Computed values

low-density non-crystalline InGaZnO$_{4}$ (mass density 5.24 g/cm³), O atom (bonded to 2 In and 1 Zn; to 1 In and 2 Zn without the defect; 2.77 Å from the defect) at an O vacancy holding one H (charge -1; as H on metal; the missing O was bonded to 1 In and 2 Zn; nearest metals In at 1.7 Å, Zn at 1.8 Å, Zn at 1.9 Å, Zn at 2.5 Å and Zn at 3.2 Å)
functional: r²SCAN
remark: not checked against measurements; a learned potential made the glass; metals trap two of the electrons, and in HSE06 such forms are almost never as stable as charge +1; without the cell's charged background, about 0.2 eV higher per unit of positive charge; with the core hole its sign may differ
O 1s binding energy shift in the initial-state approximation, relative to the O mean in the pristine film: -0.15 eV
defect-induced initial-state shift in the O 1s binding energy of the same atom: 0.08 eV